La2Ga2O2Se3S in Pmc21 / HSE12s+SOC / computed band gap 2.70 eV
SnHfO4 in Pmmm, on the lattice of SnGeO4 / HISS / computed band gap 6.57 eV
Sn₆SiO₈ in F-43m / HSE06 hybrid DFT / computed band gap 2.20 eV
Cd₂HgSnS₄ in Pmm2 / HSE06 hybrid DFT / computed band gap 1.49 eV
MnCoNiIn in F-43m / DFT (PBEsol) / computed band gap 0.00 eV
Y₂FeZnC in P4/mmm / HSE12s / computed band gap 0.00 eV
rock-salt BaO, at a pressure of 8 GPa / MN15-L / computed band gap 1.67 eV; vs measured: BaO (rocksalt, Fm-3m) at ambient pressure: band gap = 4.0 eV
SrMgAg₂ in R-3m / HSE06 hybrid DFT / computed band gap 0.00 eV
La₂Cu₂GeSn in P3m1, at the lattice parameters of Y₂Cu₂GeSn / HSE06 hybrid DFT / computed band gap 0.00 eV
Cs₂MoO₂S₂ in C2/c, (001) in-plane biaxial strain of -1.2% / B1WC / computed band gap 3.29 eV
AlCu in P6/mmm, -1.2% uniaxial strain along [1-100] / HSE06 hybrid DFT / computed band gap 0.00 eV; vs measured: unstrained AlCu (C2/m): band gap = 0 eV (metallic, no gap)
YInI₄ in C2/m / DFT-LDA / computed band gap 1.04 eV
BeH₂ in I-42d, under uniaxial strain of -2.4% in the [100] direction / DFT (PBEsol) / computed band gap 3.82 eV
ZnPd₂In in Fm-3m / r²SCAN-L / computed band gap 0.00 eV
Li₃NbS₃Te in R3m, (0001) in-plane biaxial strain of -1% / r2SCAN meta-GGA / computed band gap 2.50 eV
Sr₂CaInO in P4/mmm / r2SCAN meta-GGA / computed band gap 0.00 eV